Simulation summary

Cs2KIrF6 [Fm-3m]; WC; calculated min. direct gap: 2.368 eV